DFT results

Task: estimate the LAK result for an AlSc2N3(001) slab in Cmcm (8.7 Å thick film) (remark: doubtful: it includes the strain energy of another functional's geometry).
Answer: surface energy 1.01 J/m2

Q: What does LDA give for a HfZrN2(110) slab in P4/mmm (9.1 Å thick film) (remark: doubtful: it includes the strain energy of another functional's geometry)?
A: The surface energy is 2.00 J/m2.

Task: estimate the LDA result for LiK2P in Cmcm.
Answer: formation energy -0.44 eV/atom

Task: estimate the PBEsol result for Mo3Ta3N4 in P4mm.
Answer: lattice constant a 3.018 Å and lattice constant c 12.49 Å

Q: What does PBEsol give for a SnCoSc(110) slab in Fmmm (4.6 Å thick film)?
A: The calculated band gap is 0.00 eV.

Q: What does PBE give for AlScB2N4 in Pm (remark: doubtful: it includes the strain energy of another functional's geometry)?
A: The energy of mixing from AlBN2 and ScBN2 in the Pmn21 structure is 140.4 meV/atom.

Q: What does PBE give for the (0001) surface of 4H-Ag in P63/mmc (7.0 Å film)?
A: The surface energy is 0.77 J/m2.
Experimentally, Ag (Fm-3m) has a mean surface energy of 1.14 J/m² (crystal-vapor).

Q: What does PBE give for zirconium titanate (ZrTiO4) in P2_1/m?
A: The volume is 11.2 Å³/atom.

Task: estimate the LDA result for NaRbH2O2 in Pm.
Answer: volume 14.2 Å³/atom

Q: What does HSE06 give for In incorporated on the Mg sublattice in Bi2Mg2Ba in P-3m1 (16.7% In doping, +1.5% biaxial strain in the (0001) plane) (remark: doubtful)?
A: The net spin moment of the cell is 0.250 μB and the largest spin moment on one atom is 0.022 μB.

Task: estimate the PBEsol result for TiGeO4 in Cmmm.
Answer: lattice constant a 6.401 Å, lattice constant b 6.428 Å and lattice constant c 2.891 Å

Q: What does r2SCAN give for Cd substituting for Au in half-Heusler ScAuSn in F-43m (1 in 16)?
A: The lattice constant a is 6.476 Å, the mean distance from the doped site to its 8 nearest neighbours is 2.865 Å and the change in volume per atom is 0.553 %.

Q: What does rVV10 give for an ultrathin sheet of 1T-tin(IV) sulfide (layer count 4)?
A: The ionization potential is 6.72 eV.
As measured, SnS2 (P-3m1) has an ionisation energy of 6.54 eV.

Task: estimate the LDA result for Mn substituting for Ni (site 2 of 2) in CoNi3Si8 in P4/mmm (1 in 12).
Answer: density of states within about 0.4 eV of the Fermi level 0.185 states/eV per atom

Q: What does PBE give for a neutral missing Sc atom in CsCl-type CuSc (supercell size: 32 atoms)?
A: The density of states within about 0.4 eV of the Fermi level is 0.834 states/eV per atom.

Q: What does HSE06 give for B1 aluminum nitride?
A: The calculated band gap is 6.07 eV.
As measured, AlN (hexagonal) has a band gap of 6.2 eV (300 K, direct).